Simulation summary

Sb2Se (space group Cmce), at 6 GPa by PBEsol → a 3.856 angstrom, b lattice parameter 13.43 angstrom, unit-cell parameter c 10.98 angstrom, crystallographic density D_x 7.532 g/cc, average nearest-neighbour interatomic distance 2.746 angstrom, Se-site bond length averaged over the 5 nearest neighbours 2.876 angstrom